Calculated properties

1. Ta<sub>2</sub>Nb<sub>2</sub>CN<sub>3</sub> [Pmm2]: r2SCAN room-temperature resistivity 38 μΩ-cm
2. ordered Ca<sub>2</sub>Sb<sub>0.5</sub>As<sub>0.5</sub> [P4/mmm]: PBEsol room-temperature resistivity 22 μΩ-cm
3. LuTiSi [P4/nmm]: PBEsol room-temperature resistivity 48 μΩ-cm
4. W5Cu [P4/mmm]: r2SCAN room-temperature resistivity 27 μΩ-cm
5. YCdCu [I4mm]: PBEsol room-temperature resistivity 38 μΩ-cm
6. MgYNi<sub>2</sub>P<sub>2</sub> [P-3m1]: r2SCAN room-temperature resistivity 17 μΩ-cm
7. NbAu<sub>3</sub> [P6<sub>3</sub>/mmc]: PBEsol room-temperature resistivity 73 μΩ-cm
8. Pt<sub>2</sub>ZnAl [P4/mmm]: PBEsol room-temperature resistivity 5 μΩ-cm
9. W<sub>7</sub>Ir [Pm-3]: r2SCAN room-temperature resistivity 34 μΩ-cm
10. TiIrRuCu [Pmmm]: PBEsol room-temperature resistivity 19 μΩ-cm
11. Cu<sub>7</sub>Ge [Fm-3m]: PBEsol room-temperature resistivity 6 μΩ-cm
12. ScNiCu [Imma]: r2SCAN room-temperature resistivity 23 μΩ-cm
13. Sr<sub>2</sub>AgZn [Amm2]: PBEsol room-temperature resistivity 19 μΩ-cm
14. TiAl<sub>2</sub> [Pmmn]: r2SCAN room-temperature resistivity 21 μΩ-cm
15. LaYSiSe [R3m]: PBEsol (remark: doubtful) room-temperature resistivity 52 μΩ-cm
16. Ta<sub>2</sub>NiAl<sub>3</sub> [P6<sub>3</sub>/mmc], under 5 GPa pressure: PBEsol room-temperature resistivity 15 μΩ-cm
17. Sc<sub>2</sub>GeSe [R-3m], with the lattice vectors of Sc<sub>2</sub>GeS: r2SCAN room-temperature resistivity 19 μΩ-cm
18. TiMoNbIr [F-43m], with the lattice vectors of TiTaNbIr: r2SCAN room-temperature resistivity 37 μΩ-cm
19. Zr<sub>6</sub>CuGa [Pm-3]: PBEsol room-temperature resistivity 52 μΩ-cm
20. Y<sub>2</sub>PdNiAl<sub>4</sub> [Amm2]: r2SCAN room-temperature resistivity 25 μΩ-cm
21. SrMgZn4 [P6/mmm]: PBEsol room-temperature resistivity 11 μΩ-cm
22. Ti<sub>2</sub>C (dititanium carbide) [P4<sub>2</sub>/mnm], with the lattice vectors of Zr<sub>2</sub>C: PBEsol room-temperature resistivity 63 μΩ-cm
23. RuRh<sub>4</sub>Al<sub>5</sub> [P4/mmm], with the lattice vectors of RuCo<sub>4</sub>Al<sub>5</sub>: r2SCAN room-temperature resistivity 4 μΩ-cm
24. Mg<sub>2</sub>Sc<sub>2</sub>Pt<sub>3</sub> [R-3m]: PBEsol room-temperature resistivity 15 μΩ-cm
25. Ba<sub>2</sub>GaSi [Amm2]: r2SCAN (remark: doubtful) room-temperature resistivity 239 μΩ-cm
26. IrIn<sub>2</sub> [P4/mmm]: PBEsol room-temperature resistivity 10 μΩ-cm
27. CoPdGe2Si2 [R-3m]: r2SCAN room-temperature resistivity 24 μΩ-cm
28. PdGaO<sub>2</sub> [R-3m]: r2SCAN room-temperature resistivity 6 μΩ-cm
29. Sr<sub>2</sub>CuGe [Amm2]: r2SCAN room-temperature resistivity 56 μΩ-cm
30. B19 VPt: r2SCAN room-temperature resistivity 27 μΩ-cm
31. TiNbTaN<sub>3</sub> [Cm]: r2SCAN room-temperature resistivity 44 μΩ-cm
32. LaCoSi<sub>3</sub> [I4mm]: PBEsol room-temperature resistivity 27 μΩ-cm